Simulation summary

DFT-PBE run on cobalt (Fm-3m), (111) surface plane, 4.1 Å thick film finished: surface energy γ = 2.03 J/m2 [experimental value: Co (Fm-3m): mean surface energy = 1.95 J/m² (solid at melting point)]
PBE+D4 run on CsCl-type ZnLa, (110) surface plane, 8.0 Å thick film (remark: doubtful: it includes the strain energy of another functional's geometry) finished: surface energy γ = 0.95 J/m2